DFT results

At the r2SCAN level, Bi(Si) (site 2 of 2) in tetragonal CaSi₃ [I4/mmm, #139] (1 in 48) shows a cell parameter a of 7.270 Å, a c of 11.40 Å, a ⟨d⟩ from the doped site to its 5 NNs of 2.854 Å and a volume change per atom of 1.679 %. At the B1WC level, Ce substituting for Sr in rock-salt SrO [Fm-3m] (1 in 16) (remark: doubtful: the moment doesn't fit the electron count, so bands are partly filled on this k-mesh) shows a calculated largest spacing between adjacent energy levels near the Fermi level of 2.800 eV, a calculated occupied-unoccupied gap of 0.000 eV, a cell spin magnetic moment of 1 μB and a highest spin magnetic moment among all atomic sites of 0.959 μB. Experiment gives undoped SrO (Fm-3m) a band gap of 5.7 eV. At the PBEsol level, hexagonal Ba₅Ga₂Al₃Sn [P6̄m2, #187] shows an electronic density of states near the Fermi level (within about 0.4 eV) of 0.499 states/eV per atom. According to r2SCAN, the (110) face of tetragonal Sc₂NiAg [P4/mmm, #123] (9.0 Å film) has a mean nearest-neighbour (NN) spacing of 2.621 Å, a slab thickness between the outermost nuclei of 6.939 Å and a shortest interatomic distance of 2.504 Å. At the vdW-DF2 level, a (100) thin film of EuTiO₃Cl (about 9 Å thick) shows a highest spin magnetic moment among all atomic sites of 6.001 μB. According to HSE06, Sr4Ca6Pd3Ir [P1] (remark: doubtful: it includes the strain energy of another functional's geometry) has a ΔE_mix vs. C2/m Sr₂Ca₃Ir₂ and C2/m Sr₂Ca₃Pd₂ of -11.59 meV/atom. According to PBEsol, Mo substituting for V (15-fold site) in V6Cr7 [R-3m] (1 in 24) has a ΔE_sub of -0.1 eV. According to r2SCAN, Si(As) (4-fold site) in tetragonal Ca₂MgRh₄As₃ [P4̄m2, #115] (1 in 12) has an electronic density of states near the Fermi level (within about 0.4 eV) of 0.427 states/eV per atom. According to PET-OMat-S+D3(BJ) (machine-learned potential), hexagonal WSTe [P6₃mc, #186] has a volume per atom of 21 Å³/atom. According to GAM, a neutral O vacancy (3-fold site) in SrAlVO5 [C2/c] (32-atom cell, from the pure elements) (remark: doubtful: it includes the strain energy of another functional's geometry) has an energy of formation of 3.5 eV. At the HSE06 level, Ge3SiC4 [Cm] shows a calculated minimum direct band gap of 0.462 eV. At the PBEsol level, V(Pt)× (site 4 of 4) in triclinic Y₃Pt₈Cu [P1, #1] (36-atom cell) shows an electronic density of states near the Fermi level (within about 0.4 eV) of 0.601 states/eV per atom. According to r2SCAN, Ca(La) in rhombohedral LaFe [R3̄m, #166] (1 in 14) has an electronic density of states near the Fermi level (within about 0.4 eV) of 1.066 states/eV per atom, a spin polarization P close to the Fermi level of -35.68 %, a cell spin magnetic moment of 26.53 μB and a highest spin magnetic moment among all atomic sites of 2.696 μB. According to AM05, tetragonal Cs₂GeCl₄Br₂ [I4/mmm, #139] has a VRH shear modulus G of 5.75 GPa, a Young's modulus (Voigt–Reuss–Hill average) of 14.49 GPa, a c11 of 20.01 GPa, a c12 of 5.21 GPa and a c13 of 6.70 GPa. According to BEEF-vdW, the (110) face of tetragonal MoRhPt [I4mm, #107] (9.7 Å film) (remark: doubtful: it includes the strain energy of another functional's geometry) has a specific surface energy of 2.5 J m⁻². At the r2SCAN+rVV10 level, tetragonal TiCo₇Al₈ [I4/mmm, #139] (close pair) (remark: doubtful: the reference from which the result counts may be unsound) shows a pair association energy (negative favors association) of 0.296 eV. At the r2SCAN level, monoclinic BeMg₂ZnS₄ [C2, #5] shows a ΔE_mix vs. I4̄2m BeZn₃S₄ and I4̄2m BeMg₃S₄ of 1.875 meV/atom. At the LDA level, Cl(Te) in stannite Cu₂HgSnTe₄ (1 in 16) shows a calculated occupied-unoccupied gap of 0.000 eV. According to PBEsol, the (112̄0) face of rhombohedral BaRh₂Sb [R3̄m, #166] (6.7 Å film) has a specific surface energy of 1.1 J m⁻². According to TM, triclinic CaLa₂RhS₄O₂ [P1̄, #2] has an electronic density of states near the Fermi level (within about 0.4 eV) of 0.369 states/eV per atom. According to PBEsol, the (110) face of tetragonal CoNi₅Cu₄ [P4/mmm, #123] (7.0 Å film) has a magnetization M of 0.4 μB per atom. According to PBEsol, Hᵢ× in willemite-II Si₃N₄ (28-atom cell, N-rich) has an energy of formation of 2.8 eV. At the r2SCAN level, the (110) face of tetragonal Ti₂CrRh [P4/mmm, #123] (10.6 Å film) shows a magnetization M of 0.4 μB per atom. At the r2SCAN level, Pd(Al)× in rhombohedral BaPd₂Al [R3̄m, #166] (52-atom cell, from the pure elements) shows an energy of formation of 0.9 eV.